First-principles data

double perovskite TaAlSr2O6 | DFT (r2SCAN) | static dielectric constant: 23.3 [lab value: static permittivity 12]
La3Sc5O12 (lanthanum scandium oxide) (Ia-3d, no. 230) | HSE06+D3 | static dielectric constant: 15.6